Simulation summary

Pb6S2Se3Te [P-3m1], neutral Se vacancy (site 2 of 2), 36-atom cell, from the pure elements / DFT-r2SCAN / defect formation enthalpy ΔHf: 2.60 eV
ScHfIrCo [F-43m, #216] / PBEsol+DMFT / largest long-lived d-shell local moment in the paramagnetic state: 0.612 μ_B / instantaneous d-shell moment (maximum over sites): 1.496 μ_B / quasiparticle mass enhancement: 1.817
gamma-TeO2 [P212121, #19], phosphorus substitutional on oxygen (P_O) (next to 1 Te), 1 in 16 / WC / calculated occupied-unoccupied gap: 0.537 eV
Rh2SnPb3 [Fmm2] / CHGNet 0.3.0 (machine-learned potential) / volume: 22.6 Å³/atom
WSSe [Pnnm], sheet, 2 layers / r2SCAN+D3(BJ) / cleavage energy Ecl: 0.48 J m-2
RbLi2F3 [I4/mmm, #139], neutral fluorine vacancy (V_F) (4-fold site), 30-atom cell / DFT-PBEsol / total spin moment ms of the cell: 1 μ_B / maximum local spin moment: 0.014 μ_B
NaYCoWO6 [P21, #4], neutral antisite yttrium on the tungsten sublattice (Y_W), 40-atom cell, from the pure elements / DFT-PBEsol / defect formation enthalpy ΔHf: -0.41 eV
NiRe2O8 [P-3m1, #164], neutral oxygen vacancy (V_O) (1-fold site), 33-atom cell / DFT-r2SCAN / total spin moment ms of the cell: 6 μ_B / maximum local spin moment: 1.697 μ_B
LuAg5 [C2/m, #12] / r2SCAN+D3(BJ)+SOC / calculated bandgap energy: 0.00 eV
CaIr2B2, (010) film, about 9 Å thick, with Mg for the outermost Ca / DFT-PBEsol / average nearest-neighbor distance ⟨dNN⟩: 2.162 Å / vertical distance between the top and bottom atoms: 7.530 Å / substituent–host NN distance in the slab: 2.763 Å
Pt3NiAl4 [P4/mmm, #123], silver substitutional on platinum (Ag_Pt) (14-fold site), 1 in 12 / GAM / average DOS within approximately ±0.4 eV of the Fermi level: 0.366 states/eV per atom
Mg2HgZn2S5 [Cm, #8], neutral sulfur vacancy (V_S) (next to 3 Mg and 1 Zn), 30-atom cell, from the pure elements / DFT-PBEsol / defect formation enthalpy ΔHf: 3.77 eV